Simulation summary

When a defect pair of a fluorine dopant on a nitrogen site and a calcium dopant on a gallium site in wurtzite gallium mononitride (lowest-energy configuration for each charge state) is calculated with hybrid DFT (HSE06) (remark: not checked against measurements), the trap level Et − Ev (+/−) is 3.13 eV, the pressure coefficient of ε(+1/-1) − EV is 1 meV/GPa and the shift per unit pressure of the (+1/-1) trap depth measured from the conduction band edge, EC − ET is 37 meV/GPa.
When Mg on C's site next to a vacancy of C in C (Fd-3m) (in its lowest form at each charge) is calculated with DFT (r2SCAN) (remark: the spin is unsure), the trap level Et − Ev (0/−) is 1.85 eV, the pressure coefficient of ε(0/-1) − EV is 0 meV/GPa and the shift per unit pressure of the (0/-1) trap depth measured from the conduction band edge, EC − ET is 5 meV/GPa.
We ran hybrid DFT (HSE06) on a rhodium dopant on a hafnium site in t-hafnium(IV) oxide (remark: less sure for a partly filled d or f shell; the host's gap may be too narrow) and found that its trap level Et − Ev (2−/3−) is 3.79 eV and its trap depth Ec − Et (2−/3−) is 2.55 eV.
When interstitial aluminum in stibnite diantimony trisulfide is calculated with r2SCAN+rVV10 with HSE06 band edges (remark: a lower state may be missing), the trap level Et − Ev (3+/+) is 1.03 eV and the trap depth Ec − Et (3+/+) is 0.80 eV.
We ran HISS on a defect pair of a missing oxygen atom and a copper dopant on a zinc site in wurtzite zinc monoxide (No. 186) (spin magnetic moments of 1 and 0 μB in charge states +2 and +1, respectively) (remark: this method missed its lab check) and found that its trap level Et − Ev (2+/+) is 2.07 eV and its trap depth Ec − Et (2+/+) is 1.39 eV.
We ran DD-RSH-CAM on a lithium dopant on an aluminum site in ordered Ga0.25Al0.75P (No. 215) (atomically ordered alloy) and found that its trap level Et − Ev (−/2−) is 0.89 eV and its trap depth Ec − Et (−/2−) is 1.57 eV.
We ran DD-RSH-CAM on a gold dopant on a germanium site in cristobalite-like germanium(IV) selenide (No. 122) (remark: spin-orbit coupling matters here, and is left out; less sure for a partly filled d or f shell) and found that its trap level Et − Ev (2−/3−) is 2.47 eV and its trap depth Ec − Et (2−/3−) is 0.38 eV.
When Zn on Sn's site next to interstitial H in rutile SnO2 (P42/mnm) (in its lowest form at each charge) is calculated with DD-r2SCAN (remark: not checked against measurements), the trap level Et − Ev (0/−) is 1.65 eV, the pressure coefficient of ε(0/-1) − EV is -4 meV/GPa and the shift per unit pressure of the (0/-1) trap depth measured from the conduction band edge, EC − ET is 58 meV/GPa.